Computed values

[PBE+D3(BJ)] Mg6SeSTe4 [C222]: mean atomic volume = 30.2 Å3/atom
[PBE] B2 CoFe [Pm-3m], [110] axis strained by -3%, remaining dimensions unchanged: magnetic moment per atom = 2.23 μB per atom; vs lab value: unstrained CoFe (CsCl type (B2), Pm-3m): saturation moment per atom 2.35 μB (atomically ordered)
[PBEsol] SrZnSeTe [R3m]: mean atomic volume = 26.6 Å3/atom
[PBE] Ge4Si3 [R3m]: mean atomic volume = 22.4 Å3/atom
[SevenNet-l3i5 (machine-learned potential)] Cu3S2Se [P-6m2]: lowest optical-branch frequency at the BZ center (negative for an imaginary mode) = -33.04 cm⁻¹
[PBEsol] Cu2AlGaO4 [Imm2], under biaxial strain of -1% in the (001) plane: energy difference ΔE with respect to the unstrained lattice = 3.121 meV atom⁻¹, mean in-plane stress σ∥ (positive = tensile) = -4.568 GPa
[r2SCAN] SrLa3VO8 [Cmcm]: magnetic moment per atom = 0.00 μB per atom
[MACE-MPA-0 (machine-learned potential)] CdVO3 [Cmcm], initial space group Cmc21: E − E(Cmcm) = 0.00 meV atom⁻¹